DFT results

Ge<sub>2</sub>N<sub>4</sub>Sn (#122) by PBE -> m<sub>e</sub>* 0.13 mₑ
C<sub>2</sub>CaCdO<sub>6</sub> (#148) by PBEsol -> m<sub>e</sub>* 0.85 mₑ
CsNa<sub>3</sub>O<sub>2</sub> (#12) by PBEsol -> m<sub>e</sub>* 0.34 mₑ
Tl3AsSe2S (Cm) by r²SCAN -> m<sub>e</sub>* 0.37 mₑ